{"compound": "t-hafnium dioxide", "method": "PBE", "energy relative to the fluorite phase [meV atom⁻¹]": -38.88}